DFT results

crystal & case & method & remark & result \\
\hline
non-crystalline SiO$_{2}$ with 4.1 surface OH groups per square nanometer & HfCl4 adsorbed on a full inhibitor layer of octylphosphonic acid (bound by OctPO3H2 + OH* → PC8H18O3* + H2O; 4.1 per nm²), less one molecule per cell,, surface cell area 1.45 nm² & optB88-vdW//r2SCAN+rVV10 & not checked against measurements; it binds more strongly between the inhibitors; one patch of a glass that a learned potential made; the reference layer relaxed to a lower form; the slab has a lower form & adsorption energy for molecular (undissociated) adsorption, negative if favorable -0.77 eV \\
bare Ru(0001) & reaction C4H11OSi* + H2 → SiMe3(OMe) + H* at a full inhibitor layer of methoxytrimethylsilane (bound by SiMe3(OMe) → SiC4H11O* + ½ H2; 2.5 per nm²), 1.57 nm² cell & r2SCAN+rVV10 & some of the layer's molecules broke further as it was packed & ΔE$_{ZPE}$ of the transition state with respect to the isolated reactants 0.07 eV \\
Mo(110) with a (2×1) array of threefold-coordinated O adatoms at a coverage of 0.5 ML & tetrakis(ethylmethylamido)hafnium adsorbed, surface cell area 1.12 nm² & r2SCAN+rVV10 & crowded by its periodic images & change in the surface-normal dipole moment per cell on adsorption, positive if its positive end is on the vacuum side 0.94 e Å; adsorption-induced change in work function, ΔW -1.52 eV; zero-point correction to the adsorption energy, ΔE$_{ZPE}$ 0.15 eV; adsorption entropy from harmonic vibrational frequencies at 250 °C and 1 bar -311 J/(mol K) \\
bare Cu(111) surface & reaction Ru(acac)2(CO)2 → C12H13O6Ru* + H* (by C-H scission; Ru(acac)2(CO)2 = bis(acetylacetonato)dicarbonylruthenium), surface cell area 1.48 nm² & rev-vdW-DF2//r2SCAN+rVV10 & r2SCAN+rVV10 missed its lab check on barriers; the adsorbed molecule has a nearly broken bond & E$_{a}$ from the adsorbed state 1.61 eV \\
bare TiN(100) & reaction MoO2Cl2 → MoO2Cl* + Cl* at a full inhibitor layer of iodoethane (bound by EtI → C2H5* + I*; 1.7 per nm²), 1.78 nm² cell & r2SCAN+rVV10 & - & Bader net atomic charge of the reacting Ti at the saddle point 1.91 e; Bader net atomic charge of the reacting Mo at the saddle point 1.78 e; Bader net atomic charge of the reacting Cl at the saddle point -0.68 e \\
amorphous HfO2 with 6.7 OH per nm² & reaction O-H* + ZnEt2 → O-ZnEt* + C2H6 (ZnEt2 = diethylzinc) at a full inhibitor layer of (dimethylamino)trimethylsilane (bound by SiMe3(NMe2) + H* → SiC3H9* + C2H7N; 2.5 per nm²), less one molecule per cell,, 1.19 nm² cell, gas at 10 Pa & transition-state theory on r2SCAN+rVV10 & not checked against measurements; one patch of a glass that a learned potential made; with estimated vibrations & base-10 logarithm of the product desorption rate constant in s⁻¹ at 250 °C 11.7; log10 of the reaction probability per surface collision at 250 °C 0.0 \\
amorphous Al$_{2}$O$_{3}$ with a surface F density of 7.2 nm⁻² & reaction F* + HfCl4 → Cl* + HfFCl3 at a full inhibitor layer of aniline (bound by aniline → aniline*; 0.9 per nm²), 10 Pa gas pressure, 1.11 nm² cell & transition-state theory on optB88-vdW//r2SCAN+rVV10 & not checked against measurements; in the adsorbed product the ligand only bridges to the surface; one patch of a glass that a learned potential made; the slab has a lower form; with estimated vibrations & lg(r$_{net}$ / s⁻¹) per site, competing pathways excluded, T = 150 °C 3.2; lg(r$_{net}$ / s⁻¹) per site, competing pathways excluded, T = 250 °C 4.0; lg(r$_{net}$ / s⁻¹) per site, competing pathways excluded, T = 350 °C 4.0 \\
clean NiSi(010) facet (space group No. 62 in the Pnma setting, shortest lattice vector b) & reaction Ru(EtCp)2 → Ru(EtCp)* + EtCp* (Ru(EtCp)2 = bis(ethylcyclopentadienyl)ruthenium) at a full inhibitor layer of (dimethylamino)trimethylsilane (bound by SiMe3(NMe2) → SiC5H14N* + ½ H2; 0.9 per nm²), surface cell area 1.13 nm² & rev-vdW-DF2//r2SCAN+rVV10 & not checked against measurements; from a constrained structure, not a true saddle; the slab has a lower form & TS energy relative to separated reactants 0.97 eV; E$_{a}$ from the adsorbed state 2.07 eV; increase in TS energy caused by the inhibitor, relative to the uninhibited surface, each at its best site 2.48 eV \\
bare Co(0001) surface & reaction Mo(PhEt)2 → Mo(PhEt)* + PhEt* (Mo(PhEt)2 = bis(ethylbenzene)molybdenum), surface cell area 1.47 nm² & r2SCAN+rVV10 & this method missed its lab check on barriers; from a constrained structure, not a true saddle; the adsorbed molecule has a nearly broken bond & E$_{a}$ from the adsorbed state 0.18 eV \\
a-TiO$_{2}$ at 4.1 OH nm⁻² with surface-bound O-MoH(C$_{5}$H$_{5}$)$_{2}$* from the Cp2MoH2 + O-H* step with H$_{2}$ elimination & H2 adsorbed, surface cell area 1.46 nm² & r2SCAN+rVV10 & not checked against measurements; one patch of a glass that a learned potential made & adsorption energy for molecular (undissociated) adsorption, negative if favorable -0.09 eV \\
amorphous WO3 with 4.1 OH per nm² (a model of tungsten's native oxide), carrying the product of O-H* + RuCp2 → O-Ru(C5H5)* + CpH & reaction Ru(C5H5)* + H2 → RuH* + CpH, surface cell area 1.46 nm² & optB88-vdW//r2SCAN+rVV10 & not checked against measurements; one patch of a glass that a learned potential made; the precursor's own reaction is doubtful & E$_{a}$ from the adsorbed state 1.11 eV; TS energy relative to separated reactants 1.00 eV; reaction energy from the separated reactants to the adsorbed products 0.15 eV; ΔE$_{rxn}$ (separated reactants → separated products) 3.39 eV; reaction energy for desorption of the gaseous product 3.24 eV \\
amorphous Si$_{3}$N$_{4}$, surface groups: 4.3 NH$_{2}$/nm² + 4.3 NH/nm² & reaction N-[C6H12BO2]* + Ru(EtCp)2 → N-Ru(EtCp)* + [C6H12BO2]EtCp (Ru(EtCp)2 = bis(ethylcyclopentadienyl)ruthenium) at a full inhibitor layer of pinacolborane (bound by HBpin + H* → BC6H12O2* + H2; 1.7 per nm²), surface cell area 1.16 nm² & rev-vdW-DF2//r2SCAN+rVV10 & not checked against measurements; from a constrained structure, not a true saddle; its edge-sharing tetrahedra may be unusually reactive; one patch of a glass that a learned potential made; the slab has a lower form & TS energy relative to separated reactants 5.55 eV; E$_{a}$ from the adsorbed state 6.19 eV \\
(0001)-oriented wurtzite ZnO with a hydroxyl-terminated surface carrying 5.6 bridged OH groups/nm² & reaction HfCl4 → HfCl3* + Cl* at a full inhibitor layer of (dimethylamino)trimethylsilane (bound by SiMe3(NMe2) + H* → SiC3H9* + C2H7N; 2.8 per nm²), 10 Pa gas pressure, 1.44 nm² cell & transition-state theory on ωB97M-V//r2SCAN+rVV10 & not checked against measurements; a product has no bond to the surface, and might desorb; a surface atom is drawn up, over an unknown barrier; the polar slab has an unscreened field; the product can fall back, so it assumes a further step that takes 1 s; with estimated vibrations & lg(r$_{net}$ / s⁻¹) per site, competing pathways excluded, T = 150 °C -8.2; lg(r$_{net}$ / s⁻¹) per site, competing pathways excluded, T = 250 °C -7.2; lg(r$_{net}$ / s⁻¹) per site, competing pathways excluded, T = 350 °C -7.9 \\
bare W(110) & reaction SiH2(NEt2)2 → SiH2(NEt2)* + NEt2* (SiH2(NEt2)2 = bis(diethylamino)silane) at a full inhibitor layer of aniline (bound by aniline → C6H6N* + ½ H2; 2.7 per nm²), 1.48 nm² cell, gas at 10 Pa & transition-state theory on optB88-vdW//r2SCAN+rVV10 & not checked against measurements; the inhibitors move aside, over an unknown barrier; the product can fall back, so it assumes a further step that takes 1 s; with estimated vibrations & lg(r$_{net}$ / s⁻¹) per site, competing pathways excluded, T = 150 °C -31.5; lg(r$_{net}$ / s⁻¹) per site, competing pathways excluded, T = 250 °C -28.7; lg(r$_{net}$ / s⁻¹) per site, competing pathways excluded, T = 350 °C -26.8 \\
amorphous MoO$_{3}$ with an OH density of 4.1 nm⁻², as a model of native Mo oxide & reaction O-H* + MoCl5 → O-MoCl4* + HCl at a full inhibitor layer of acetic acid (bound by AcOH + OH* → C2H3O2* + H2O; 4.1 per nm²), less one molecule per cell,, 10 Pa gas pressure, 1.46 nm² cell & transition-state theory on r2SCAN+rVV10 & not checked against measurements; from a constrained structure, not a true saddle; one patch of a glass that a learned potential made; the products lie above the transition state; the reference layer relaxed to a lower form; with estimated vibrations & Arrhenius activation energy at 400 °C, relative to the adsorbed state 0.42 eV; log10(A / s⁻¹) for the reaction from the adsorbed state at 400 °C 13.2; log10(k/s⁻¹) from the adsorbed state at 400 °C 10.1 \\
Ge(100)-(2×1):H with one H per dimer atom & reaction Ge-H* + B2H6 → Ge-B2H5* + H2, surface cell area 1.28 nm² & r2SCAN+rVV10 & other bonds change too & newly formed B-Ge bond length in the product 2.06 Å \\
Si(100)-(2×1), with one H on each dimer atom, carrying the product of Ru(PhEt)(Et-chd) → Ru(PhEt)* + Et-chd & reaction RuH(PhEt)* + H2 → RuH2(PhEt·H)*, 10 Pa gas pressure, 1.18 nm² cell & transition-state theory on rev-vdW-DF2//r2SCAN+rVV10 & not checked against measurements; a lower path may exist; the path runs on past a lower product; the precursor's own reaction is doubtful; the product can fall back, so it assumes a further step that takes 1 s; with estimated vibrations & lg(r$_{net}$ / s⁻¹) per site, competing pathways excluded, T = 150 °C -22.4; lg(r$_{net}$ / s⁻¹) per site, competing pathways excluded, T = 250 °C -20.0; lg(r$_{net}$ / s⁻¹) per site, competing pathways excluded, T = 350 °C -18.3; lg(r$_{net}$ / s⁻¹) per site, competing pathways excluded, T = 450 °C -17.1 \\
bare TiC(100) & reaction Ru(tmm)(CO)3 → Ru(tmm)(CO)2* + CO* (Ru(tmm)(CO)3 = tricarbonyl(trimethylenemethane)ruthenium), 1.21 nm² cell, gas at 10 Pa & transition-state theory on optB88-vdW//r2SCAN+rVV10 & r2SCAN+rVV10 missed its lab check on sticking probabilities; a lower, reacted state exists & log10(k/s⁻¹) from the adsorbed state at 250 °C 5.4 \\
non-crystalline Ta$_{2}$O$_{5}$ with 4.7 surface OH groups per square nanometer & reaction O-H* + Ru(cymene)(chd) → O-Ru(chd)(cymene·H)* (Ru(cymene)(chd) = (1,3-cyclohexadiene)(p-cymene)ruthenium), 10 Pa gas pressure, 1.27 nm² cell & transition-state theory on HSE06-D3(BJ)//r2SCAN+rVV10 & r2SCAN+rVV10 missed its lab check on sticking probabilities; a lower path may exist; one patch of a glass that a learned potential made; the product can fall back, so it assumes a further step that takes 1 s; the slab has a lower form; with estimated vibrations & lg(r$_{net}$ / s⁻¹) per site, competing pathways excluded, T = 150 °C -16.3; lg(r$_{net}$ / s⁻¹) per site, competing pathways excluded, T = 250 °C -13.7; lg(r$_{net}$ / s⁻¹) per site, competing pathways excluded, T = 350 °C -13.8; lg(r$_{net}$ / s⁻¹) per site, competing pathways excluded, T = 450 °C -14.2 \\
bare Pt(111) surface & MoO2Cl2 adsorbed on a full inhibitor layer of butylphosphonic acid (bound by BuPO3H2 → PC4H10O3* + ½ H2; 4.8 per nm²), surface cell area 1.67 nm² & transition-state theory on rev-vdW-DF2//r2SCAN+rVV10 & not checked against measurements; with estimated vibrations & lg(k$_{des}$/s⁻¹), molecular desorption, T = 250 °C 12.7 \\